With r²SCAN with HSE06 band edges, we obtain for Ag2GaBSe4 [I-4] a p-type pinning energy E_pin(p) − E_VBM of -0.24 eV and an n-type doping limit below the CBM of 1.12 eV.